First-principles data

crystal; system; functional; remark; result
bare Cu(111); "tricarbonyl(trimethylenemethane)ruthenium adsorbed on a full inhibitor layer of 1-hexene (bound by BuCHCH2 → C6H11* + ½ H2; 2.7 per nm²), 1.48 nm² cell, gas at 10 Pa"; transition-state theory on r2SCAN+rVV10; "not checked against measurements; with estimated vibrations"; log10 θeq of the intact molecule at 250 °C, neglecting reactions -7.2
hydroxylated rutile SnO2(110), with 4.7 terminal OH and 4.7 bridging OH per nm²; bis(cyclopentadienyl)ruthenium adsorbed, 1.29 nm² cell, gas at 10 Pa; transition-state theory on r2SCAN+rVV10; "not checked against measurements; an electron probably moves on adsorption; sensitive to the slab's thickness"; log10 θeq of the intact molecule at 250 °C, neglecting reactions -6.5
TiN (100), bare; "MoCl5 adsorbed on a full inhibitor layer of 1,2-ethanedithiol (bound by ethanedithiol → C2H5S2* + ½ H2; 3.4 per nm²), supercell area 1.78 nm², p_gas = 10 Pa"; transition-state theory on optB88-vdW//r2SCAN+rVV10; "not checked against measurements; it binds more strongly between the inhibitors; its electronic state is in doubt; the adsorbed precursor is ionized, so this holds only at about one per cell; the reference layer relaxed to a lower form; with estimated vibrations"; log10 θeq of the intact molecule at 400 °C, neglecting reactions -0.9
W (110), bare; "MoCl5 adsorbed on a full inhibitor layer of butanethiol (bound by BuSH → C4H9S* + ½ H2; 6.1 per nm²), supercell area 1.48 nm², p_gas = 10 Pa"; transition-state theory on rev-vdW-DF2//r2SCAN+rVV10; "not checked against measurements; each molecule is taken to wait as the bound ion; the adsorbed precursor is ionized, so this holds only at about one per cell; with estimated vibrations"; log10 θeq of the intact molecule at 400 °C, neglecting reactions -4.0
disordered RuO2 layer on Ru(0001), with 3.8 OH per nm² (a model of ruthenium's native oxide); "tetrakis(dimethylamido)hafnium adsorbed on a full inhibitor layer of butanethiol (bound by BuSH + OH* → C4H9S* + H2O; 3.8 per nm²), 1.57 nm² cell, gas at 10 Pa"; transition-state theory on optB88-vdW//r2SCAN+rVV10; "not checked against measurements; its electronic state is in doubt; one patch of a glass that a learned potential made; with estimated vibrations"; log10 θeq of the intact molecule at 250 °C, neglecting reactions -5.1
clean amorphous HfO2; "tricarbonyl(trimethylenemethane)ruthenium adsorbed on a full inhibitor layer of (dimethylamino)trimethylsilane (bound by SiMe3(NMe2) → SiC3H9* + C2H6N*; 0.8 per nm²), supercell area 1.19 nm², p_gas = 10 Pa"; transition-state theory on ωB97M-V//r2SCAN+rVV10; "not checked against measurements; one patch of a glass that a learned potential made; with estimated vibrations"; log10 θeq of the intact molecule at 250 °C, neglecting reactions -4.0
a-SiO2 (4.1 OH/nm²); "H2 adsorbed on a full inhibitor layer of butyltrihydroxysilane (bound by Si(nBu)(OH)3 + H* → SiC4H11O2* + H2O; 2.8 per nm²), supercell area 1.45 nm², p_gas = 10 Pa"; transition-state theory on HSE06-D3(BJ)//r2SCAN+rVV10; "r2SCAN+rVV10 missed its lab check on layers' densities and losses; one patch of a glass that a learned potential made; the slab has a lower form"; log10 θeq of the intact molecule at 250 °C, neglecting reactions -7.3
bare Co(0001); "H2 adsorbed on a full inhibitor layer of acetylacetone (enol) (bound by Hacac → C5H7O2* + ½ H2; 2.7 per nm²), 1.47 nm² cell, gas at 10 Pa"; transition-state theory on rev-vdW-DF2//r2SCAN+rVV10; r2SCAN+rVV10 missed its lab check on layers' densities and losses; log10 θeq of the intact molecule at 250 °C, neglecting reactions -8.1
bare Ru(0001); "(cyclopentadienyl)tris(dimethylamido)hafnium adsorbed on a full inhibitor layer of butyltrihydroxysilane (bound by Si(nBu)(OH)3 → SiC4H11O3* + ½ H2; 5.1 per nm²), 1.57 nm² cell, gas at 10 Pa"; transition-state theory on optB88-vdW//r2SCAN+rVV10; "not checked against measurements; with estimated vibrations"; log10 θeq of the intact molecule at 250 °C, neglecting reactions -7.0
Si(100)(2×1) saturated with one NH2/H pair per dimer (all NH2 on one side of the row); "bis(ethylcyclopentadienyl)ruthenium adsorbed on a full inhibitor layer of butanethiol (bound by BuSH + NH2* → C4H9S* + NH3; 3.4 per nm²), supercell area 1.18 nm², p_gas = 10 Pa"; transition-state theory on r2SCAN+rVV10; "not checked against measurements; with estimated vibrations"; log10 θeq of the intact molecule at 250 °C, neglecting reactions -8.6
amorphous MoO3 with 4.1 OH per nm² (a model of molybdenum's native oxide); "bis(ethylcyclopentadienyl)ruthenium adsorbed on a full inhibitor layer of pyridine (bound by pyridine → C5H4N* + H*; 2.0 per nm²), 1.46 nm² cell, gas at 10 Pa"; transition-state theory on r2SCAN+rVV10; "not checked against measurements; a structure isn't fully relaxed; one patch of a glass that a learned potential made; with estimated vibrations"; log10 θeq of the intact molecule at 250 °C, neglecting reactions -5.8
Mo(110), with half a layer of O in threefold hollows (2×1); "bis(ethylcyclopentadienyl)ruthenium adsorbed on a full inhibitor layer of (dimethylamino)trimethylsilane (bound by SiMe3(NMe2) → SiC3H9* + C2H6N*; 1.1 per nm²), 1.82 nm² cell, gas at 10 Pa"; transition-state theory on rev-vdW-DF2//r2SCAN+rVV10; "not checked against measurements; with estimated vibrations"; log10 θeq of the intact molecule at 250 °C, neglecting reactions -7.6
Si-OH/Ge-H-terminated Si0.5Ge0.5(100), every dimer having OH on its Si and H on its Ge, on alternate sides of the row; MoCl5 adsorbed, supercell area 1.22 nm², p_gas = 10 Pa; transition-state theory on HSE06-D3(BJ)//r2SCAN+rVV10; "not checked against measurements; its electronic state is in doubt; one random arrangement of the alloy"; log10 θeq of the intact molecule at 250 °C, neglecting reactions 0.0
OH-functionalized 4H-SiC(0001) with one group on each top-layer Si atom; (1-ethyl-1,4-cyclohexadiene)(ethylbenzene)ruthenium adsorbed, supercell area 0.98 nm², p_gas = 10 Pa; transition-state theory on optB88-vdW//r2SCAN+rVV10; "not checked against measurements; crowded by its periodic images; on the hexagonally stacked one of this polytype's two terraces"; log10 θeq of the intact molecule at 250 °C, neglecting reactions -4.0
Co native oxide surface model: wurtzite CoO(0001), 5.7 OH/nm², all bridging; "tetrakis(dimethylamido)hafnium adsorbed on a full inhibitor layer of ethanol (bound by EtOH + OH* → C2H5O* + H2O; 5.7 per nm²), supercell area 1.40 nm², p_gas = 10 Pa"; transition-state theory on optB88-vdW//r2SCAN+rVV10; "not checked against measurements; this method nearly closes the oxide's gap; with estimated vibrations"; log10 θeq of the intact molecule at 250 °C, neglecting reactions -7.6
β-Si3N4(0001) with 6.0 OH and 6.0 NH per nm², carrying the product of O-H* + RuCp2 → O-Ru(C5H5)* + CpH; H2 adsorbed, supercell area 1.50 nm², p_gas = 10 Pa; transition-state theory on r2SCAN+rVV10; "not checked against measurements; the slab has a lower form"; log10 θeq of the intact molecule at 250 °C, neglecting reactions -5.5
(0001) facet of wurtzite-type ZnO bearing 5.6 bridging hydroxyl (OH) groups per square nanometer; "MoCl5 adsorbed on a full inhibitor layer of aniline (bound by aniline + OH* → C6H6N* + H2O; 4.9 per nm²), less one molecule per cell,, supercell area 1.44 nm², p_gas = 10 Pa"; transition-state theory on HSE06-D3(BJ)//r2SCAN+rVV10; "not checked against measurements; its electronic state is in doubt; the adsorbed precursor is ionized, so this holds only at about one per cell; the polar slab has an unscreened field; with estimated vibrations"; log10 θeq of the intact molecule at 400 °C, neglecting reactions -5.9
clean p(2×2)-reconstructed Ge(100) surface with asymmetric dimers; Si2H6 adsorbed, supercell area 1.28 nm², p_gas = 10 Pa; transition-state theory on HSE06-D3(BJ)//r2SCAN+rVV10; not checked against measurements; log10 θeq of the intact molecule at 250 °C, neglecting reactions -4.8
a-Al2O3 (7.2 OH/nm²); "bis(acetylacetonato)dioxomolybdenum adsorbed on a full inhibitor layer of bis(dimethylamino)dimethylsilane (bound by SiMe2(NMe2)2 + H* → SiC4H12N* + C2H7N; 1.8 per nm²), less one molecule per cell,, supercell area 1.11 nm², p_gas = 10 Pa"; transition-state theory on ωB97M-V//r2SCAN+rVV10; "not checked against measurements; crowded by its periodic images; one patch of a glass that a learned potential made; the slab has a lower form; with estimated vibrations"; log10 θeq of the intact molecule at 250 °C, neglecting reactions 0.0
a-Ta2O5 (4.7 OH/nm²); "MoCl5 adsorbed on a full inhibitor layer of acetic acid (bound by AcOH + OH* → C2H3O2* + H2O; 3.9 per nm²), supercell area 1.27 nm², p_gas = 10 Pa"; transition-state theory on optB88-vdW//r2SCAN+rVV10; "not checked against measurements; one patch of a glass that a learned potential made; the slab has a lower form; with estimated vibrations"; log10 θeq of the intact molecule at 400 °C, neglecting reactions -2.9
theta-TaN(0001), NH-terminated, with NH filling all sites of the next N layer; Mo(CO)6 adsorbed, supercell area 0.89 nm², p_gas = 10 Pa; transition-state theory on r2SCAN+rVV10; not checked against measurements; log10 θeq of the intact molecule at 250 °C, neglecting reactions -8.9